orthorhombic LaTc2Si2 (space group #74) | r2SCAN | cell volume per atom 18.3 Å³/atom
monoclinic MgFeGe2O6 (space group #15) | r2SCAN+U, with HSE06's ε∞ | static dielectric constant κ 8.5
monoclinic Cd2ZnTe3 (space group #9) | DD-RSH-CAM with spin-orbit coupling | calculated DD-RSH-CAM E_g(min. direct) − E_g(fundamental) 0.00 eV
rhombohedral CsAuCd2 (space group #160) | vdW-DF3-opt2 | calculated energy gap 0.00 eV
TiV2GaC2 (space group P63/mmc) | r2SCAN | crystal density 5.98 g/cm3 | energy above the lowest-energy combination of other phases -13 meV/atom | cohesive energy 6.08 eV per atom | density of states at the Fermi level 0.43 per eV per atom
SrPbO2 (space group P21/m), temperature: 300 | HSE06+D3 | BTE-calculated κ_latt in the direction of easiest heat flow at 300 K (DFT-HSE06) 8.21 W m⁻¹ K⁻¹ | HSE06-BTE average κ_lat at 300 K with no isotope scattering 4.55 W m⁻¹ K⁻¹ | Γ_4ph/Γ_total of heat-carrying modes (300 K, BTE, HSE06) 5.0 % | MFP below which phonons contribute 50% of κ_lat at 300 K (HSE06, BTE) 22.6 nm | κ_lat (a axis, 300 K, HSE06 BTE) 3.99 W m⁻¹ K⁻¹ | HSE06 phonon thermal conductivity in the b direction at 300 K from Boltzmann transport theory 8.21 W m⁻¹ K⁻¹
hexagonal Ba3Ti3O6(BO3)2 (space group #189) | r2SCAN | ΔE_f -3.21 eV per atom
AgZn2AlSe4 (space group I-4), bands: hse06, direction: fastest, kelvin: 300, field: 100, length: 50 | ensemble Monte Carlo (on r2SCAN's valleys corrected by HSE06) | average electron velocity over the first 50 nm at 100 kV/cm 3.16 10⁷ cm/s | electron drift mobility in the field direction from Monte Carlo simulation 750 cm2/V·s
orthorhombic La2NBr2F (space group #72) | optB86b-vdW | cell volume per atom 21.7 Å³/atom
monoclinic SrLaMgTaO6 (space group #4), temperature: 300, mass of: Sr, mass: 138.9 | Boltzmann equation in r2SCAN, with Sr's mass set to 138.9 | Tr(κ_ph)/3 at T = 300 K from the phonon Boltzmann equation at the r2SCAN level, with one atomic species assigned a different mass 3.61 W m⁻¹ K⁻¹ | largest eigenvalue of κ_lat (r2SCAN, phonon BTE, T = 300 K, one element's mass altered) 3.78 W m⁻¹ K⁻¹ | r2SCAN BTE phonon thermal conductivity κ_ph in the direction of poorest heat conduction at 300 K, with one element assigned a different mass 3.52 W m⁻¹ K⁻¹ | lattice thermal conductivity anisotropy κ_max/κ_min at 300 K with one element's mass changed (BTE, r2SCAN) 1.08 | direction-averaged κ_L at 300 K without isotope scattering (r2SCAN phonon BTE, modified atomic mass for one element) 3.62 W m⁻¹ K⁻¹ | average frequency-normalised phonon broadening at 300 K from Boltzmann transport in r2SCAN with a modified mass for one element 2.87 %
hexagonal Mg2Ni3Zn (space group #194) | r2SCAN, from the optical spectrum | free-carrier plasma energy 4.22 eV
monoclinic LiBS3 (space group #14) | r2SCAN+rVV10 | bulk modulus B 28 GPa
rhombohedral AlS (space group #166) | HSE06+D3 | magnetic moment 0.00 Bohr magnetons per atom
DyPt2Si2 (space group P4/nmm), (201) surface | r2SCAN | γ_surf 1.46 J/m²
LuAuO2 (space group R-3m), bands: hse06, direction: slowest, kelvin: 300, field: 300, length: 50 | ensemble Monte Carlo (on r2SCAN's valleys corrected by HSE06) | maximum electron drift velocity v_d,max in the slowest transport direction 0.91 10⁷ cm/s | electric field strength needed for 90% of the maximum electron drift velocity, slowest transport direction 300 kV/cm | decline in electron drift velocity from its maximum on doubling the field, in the direction of slowest transport 12 % | drift velocity of electrons under a 300 kV/cm field applied in the slowest transport direction 0.82 10⁷ cm/s | average energy per electron under a 300 kV/cm field along the slowest transport direction 0.091 eV | mean electron velocity ⟨v⟩ in the first 50 nm of travel under a 300 kV/cm field in the slowest direction 0.809 10⁷ cm/s
trigonal K3V3O8 (space group #164) | r2SCAN+U, with HSE06's ε∞ | maximum zone-center phonon frequency with LO-TO splitting 1011 cm^-1